Calculations on tetragonal V<sub>6</sub>Ga<sub>2</sub>C (I4/mmm, tetragonal) with r2SCAN meta-GGA (remark: doubtful: the average over energy may be far from the value at the Fermi level itself, and can even change the other way) yield a density of states within about 0.4 eV of the Fermi energy of 0.720 states/eV per atom.
With DFT (PBEsol), we obtain for tetragonal Pd<sub>3</sub>Al (P4/mbm, tetragonal) (remark: doubtful) an extinction coefficient κ (λ = 589 nm) of 4.088 and a refractive index at 193 nm of 1.456.
Calculations on the rhombohedral Ti<sub>2</sub>CAs(11-20) surface (R-3m, rhombohedral) (6.3 Å film) with DFT-LDA yield a vacuum work function of 4.32 eV.
With DFT (PBEsol), we obtain for the (101) surface of rutile VO2 (P42/mnm) (11.9 Å film) a density of states within about 0.2 eV of the Fermi energy of 0.394 states/eV per atom, a spin polarisation near the Fermi level of 72.41 % and a maximum spin magnetic moment on a single atom of 1.097 μ_B.